Simulation summary

Within DFT-PBEsol, the band of the Si-O stretch of OH bonded to Si (mixed with the motion of the slab's own bonds; bend of OH bonded to Si; the higher in wavenumber of 2 such; 6 modes per cell) at the reacting site after the step Hf-O-H* + HfCl4 → Hf-O-HfCl3* + HCl (earlier: HfCl4 binds at O-H and loses Cl as HCl, then H2O replaces the grafted group's Cl with OH, releasing HCl (three times)) on α-cristobalite SiO2(101) with 4.9 single silanols per nm² (1.6 nm² cell) (remark: the product may have lower forms) is found to have an average length of the stretching bonds of 1.627 Å. Within rev-vdW-DF2, the band of the antisymmetric N-C stretch of CH2 bonded to C and N (mixed with the rock of CH3 bonded to C; one mode per cell) at the reacting site before the step O-SiH2(NEt2)* + H2O → O-SiH2(OH)* + HNEt2 (earlier: SiH2(NEt2)2 binds at O-H and loses NEt2 as HNEt2) on InGaZnO₄ (amorphous, surface OH: 6.9 nm⁻²) (1.2 nm² cell) (remark: one small patch, and a learned potential made the glass) is found to have an average length of the stretching bonds of 1.478 Å.